## tetragonal Mg2Mn2Ti (I4/mmm, #139)
mBEEF results
remark: doubtful
formation enthalpy: -0.03 eV/atom